Computed values

Within PET-OMat-S (machine-learned potential), InAlPAs in Pmm2 (on the lattice of InGaPAs) (remark: without LO-TO splitting) is found to have a maximum zone-center phonon frequency (no LO-TO splitting) of 378 cm⁻¹.
Cu2HgCl4 in I-42m was studied in GFN1-xTB (tight binding) (remark: doubtful: it relaxed to a cell whose proportions differ from the given one's by over 8%; without LO-TO splitting), where its maximum zone-center phonon frequency (no LO-TO splitting) equals 246 cm⁻¹.